{"compound": "Ca2Si5N8", "space_group": "Cc, #9", "method": "r2SCAN", "mean onsite force constant of the calcium atoms [N/m]": 117, "mean onsite force constant of the silicon atoms [N/m]": 577, "mean onsite force constant of the nitrogen atoms [N/m]": 399}
{"compound": "BaYAgO3", "space_group": "P2_1/m, #11", "method": "r2SCAN", "mean onsite force constant of the silver atoms [N/m]": 143, "mean onsite force constant of the barium atoms [N/m]": 111, "mean onsite force constant of the yttrium atoms [N/m]": 207, "mean onsite force constant of the oxygen atoms [N/m]": 138}
{"compound": "Li2ZrN2", "space_group": "P-3m1", "method": "r2SCAN", "mean onsite force constant of the lithium atoms [N/m]": 93, "mean onsite force constant of the zirconium atoms [N/m]": 288, "mean onsite force constant of the nitrogen atoms [N/m]": 196}
{"compound": "CaCu4Al8", "space_group": "I4/mmm, #139", "method": "r2SCAN", "mean onsite force constant of the calcium atoms [N/m]": 105, "mean onsite force constant of the copper atoms [N/m]": 95, "mean onsite force constant of the aluminum atoms [N/m]": 114}